First-principles data

RPBE//rev-vdW-DF2 run on decomposition of chemisorbed or physisorbed HN(CH3)2 to surface-bound N(CH3)2 and H on Al/Rh-terminated RhAl(110) finished: forward activation barrier from the adsorbed reactant = 1.10 eV, transition-state energy referenced to the vapor-phase reactant = 0.74 eV
r2SCAN+rVV10//rev-vdW-DF2 run on reaction Mo(Cp)* → Mo* + (Cp)* on Mo(321) (remark: the same calculation in rev-vdW-DF2 missed its lab check) finished: forward activation barrier from the adsorbed reactant = 0.43 eV
rev-vdW-DF2 run on the reaction MoOCl4* → MoOCl3* + Cl* on Si-terminated tetragonal MoSi2(112) (remark: this method missed its lab check; the surface itself rearranges; the barrier may be too low, as DFT didn't follow the whole path; it probably has a faster way to split) finished: forward activation barrier from the adsorbed reactant = 0.19 eV, transition-state energy referenced to the vapor-phase reactant = -2.72 eV
r2SCAN+rVV10//rev-vdW-DF2 run on CH3CH2CH2C* dissociation to CH2CH2CH2C* + H* at the (211) surface of iridium (remark: the same calculation in rev-vdW-DF2 missed its lab check) finished: forward activation barrier from the adsorbed reactant = 0.22 eV